Simulation summary

Compound	System	Functional	Remark	Energy relative to AcBbA BcCaB stacking at -2 V/nm [meV per unit cell]	Energy relative to AcBbA BcCaB stacking at -1 V/nm [meV per unit cell]	Energy relative to AcBbA BcCaB stacking at -0.4 V/nm [meV per unit cell]	Energy relative to AcBbA BcCaB stacking at 0 V/nm [meV per unit cell]	Energy relative to AcBbA BcCaB stacking at 0.4 V/nm [meV per unit cell]	Energy relative to AcBbA BcCaB stacking at 1 V/nm [meV per unit cell]
bilayer of α-In2Se3-type In2S3 (fourfold side down) on α-In2Se3-type In2S3 (fourfold side up) midway between AcBbA BcCaB and AcBbA CaAbC stacking	notation starts at the bottom, capitals mark anions, subject to a perpendicular field D/ε0, positive when directed upward, structure kept fixed	rev-vdW-DF2	not checked against measurements	19.91	20.02	20.08	20.11	20.14	20.18